Compound & Space group & Functional & Electronic DOS in a window of about ±0.2 eV centered on the Fermi energy [states/eV per atom] & Isotropic shear modulus μ (Hill approximation) [GPa] & Hill-averaged Young's modulus [GPa] & Poisson's ratio (Voigt–Reuss–Hill average) & Isotropic aggregate VP [km s⁻¹] & Transverse acoustic velocity vT in polycrystalline form [km s⁻¹] \\
\hline
orthorhombic Ti₂PdB₂ & Cmmm & PBEsol & 0.542 & 141.0 & 347.3 & 0.232 & 7.766 & 4.589 \\